Calculated properties

[RPBE-D3//r²SCAN+rVV10] acetylacetone (enol) adsorbed on hydroxylated bixbyite In2O3(111), with 3.4 bridging OH per nm², coverage 0.56 per nm², reacted: split into C5H7O2 (on In) and H (on O), 1 O-H bond opened (remark: not checked against measurements; other products may be lower): energy of reactive adsorption from the gas phase, negative for exothermic adsorption = -1.17 eV
[DFT (PBEsol)] interstitial N at the coincidence interface of C54 TiSi2(001) with Ru(0001), one solute atom per 0.79 nm², matched at 1:3 surface cells, rotated by 29.9°, Ru strained by 2% and 1.4%, with a the shortest axis and c the longest (remark: the same calculation in r2SCAN missed its lab check; an idealized interface, with no sites tried inside the Ru; the conductor would break within itself first): Rice-Wang change in work of separation per solute atom, solute on the TiSi2 fracture surface (negative if embrittling) = -1.93 eV
[DFT (r2SCAN)] InGaZnO4 with an amorphous structure, O atom (bonded to 1 In, 1 Ga and 1 Zn; to 2 In, 1 Ga and 1 Zn without the defect; 2.61 Å from the defect) at an O vacancy (charge 0; the missing O was bonded to 1 In, 1 Ga and 1 Zn; nearest metals In at 1.6 Å, Ga at 1.6 Å, Zn at 2.7 Å, Zn at 3.1 Å and Ga at 3.4 Å) (remark: such values missed their lab check; a learned potential made the glass): C_Q(¹⁷O) = 3.58 MHz, quadrupolar asymmetry = 0.73
[ωB97M-V/SMD//B3LYP-D4] Si-N cleavage reaction in silicon nitride wet etching by aqueous HF2⁻ (model cluster Si(NHSiH3)3-NH2), plus 3 explicit H2O, etchant conc. 1 M, proceeding associatively (remark: this method missed its lab check; ωB97M-V's Si-N barriers are far below those from measured etch rates): ΔG‡ component at 25 °C from the electronic energy in vacuum = -35.2 kJ mol⁻¹, solvation contribution to the Gibbs free energy of activation (implicit solvent, 25 °C) = -11.3 kJ mol⁻¹, ZPE contribution to ΔG‡ at 25 °C = 23.1 kJ mol⁻¹, thermal enthalpy correction to ΔG‡ (excluding ZPE) at 25 °C = -2.3 kJ mol⁻¹, contribution of the entropy of activation to ΔG‡ at 25 °C (−TΔS‡) = 60.1 kJ mol⁻¹
[DFT (r2SCAN)] α-Al2O3 [R-3c], C on Al's site next to interstitial O, charge -3, C1 symmetry, local vibrational mode: the highest of 3, shared by the defect's O and C (remark: its lab check passed, but had no case like this): mode frequency (harmonic) = 1647 cm⁻¹, harmonic frequency with ¹³C substituted for ¹²C at the defect C atom = 1608 cm⁻¹, harmonic wavenumber after ¹⁶O → ¹⁸O isotopic substitution of the defect's oxygen = 1615 cm⁻¹
[PBE0-D3(BJ)//ωB97X-D3(BJ)] the gas-phase dissociation SiH(vinyl) → SiH + C2H3 (remark: not checked against measurements): BDE at 0 K = 3.52 eV
[r²SCAN+rVV10] a free-standing (110) film of 16 cation layers cut from polar orthorhombic (Pca21) Hf0.5Zr0.5O2, polar axis c, Hf and Zr in alternate planes, bare (remark: not checked against measurements): surface energy σ (mean of both faces) = 1.97 J m-2, energy difference E − E_m (m: bulk monoclinic P21/c phase) = 321.6 meV per cation, energy of the parent bulk crystal relative to the bulk monoclinic (P21/c) phase = 39.3 meV per cation, magnitude of the vacuum-level offset between the two faces = 0.01 eV
[CCSD(T)//PBE0-D3(BJ)] gas-phase reaction SiF3(NEtMe) → SiHF3 + MeN=CHMe (remark: not checked against measurements): one-step activation enthalpy at 298 K = 304.3 kJ mol⁻¹
[ωB97X-D3(BJ)] gaseous ZrI⁻, triplet, anion of: zirconium monoiodide: zero-point energy = 0.011 eV, vibrational wavenumber in the harmonic approximation = 181 cm⁻¹
[hybrid DFT (HSE06)] N on O's site in amorphous In-Ga oxide (In:Ga = 1:1), at an O site originally bonded to Ga at 1.98 Å, Ga at 2.04 Å, In at 2.16 Å, In at 2.54 Å, Fermi level at the conduction band minimum, against ½N2 and ½O2 (remark: a learned potential made the glass; not checked against measurements, and a related check on crystals missed; one site in one model): formation energy of the defect in the +1 charge state = 5.21 eV, formation energy of the defect in the -1 charge state = 3.60 eV
[DFT-LDA] rutile TiO2 supercell (12 formula units) containing 1 oxygen vacancy and 1 Ca substituting for Ti, lowest arrangement found, stress-free, space group Pm, the ideal rutile cell's axes a ≤ b, single domain at 0 K and fixed strain (remark: the same calculation in r2SCAN+rVV10 missed its lab check; the rutile cell is partly reconstructed; the rutile cell can't hold a distortion that may lower it; functionals disagree on whether it's polar; the cell is polar, so this may be a frozen ferroelectric's response; undoped rutile TiO2 comes out much too soft): mean zero-frequency dielectric permittivity ε(0) = 144, static relative permittivity along the a axis = 118, static dielectric constant along b = 118, total (ionic + electronic) dielectric constant in the c direction = 197
[HSE06 on r²SCAN geometries] InN [P63mc], inversion domain boundary of the type IDB* on (10-10) (remark: not checked against measurements): fault energy per unit area = 194 mJ/m²
[DFT (PBEsol)] Co [Fm-3m] (remark: not checked against measurements): bulk Sharvin conductance per unit area in the [100] direction at 300 K = 1.74 ×10¹⁵ S/m²
[RPBE] fcc copper, oxygen interstitial, ground-state configuration along the migration path (remark: the same calculation in PBEsol missed its lab check): relaxation volume = 12.4 Å^3
[DFT (r2SCAN)] AlAs (aluminium arsenide) [F-43m, cubic], CTB on (111), rotation twin, p = 10×10²⁰ cm⁻³: expansion normal to the fault plane = 0.016 Å
[r²SCAN on r²SCAN+rVV10 geometries] pristine (001) facet of m-HfO2, C atom (bonded to 2 C and N) of intact adsorbed aniline, coverage 0.95 × 10¹⁴ cm⁻² (remark: the surface is metastable, as it has a lower form): C Bader charge (ground state) = 0.32 e, Bader charge on C in the core-hole state, including the charge of the hole = -0.88 e, core-hole-induced increase in the adsorbate's Bader electron count (overestimates CT) = 0.11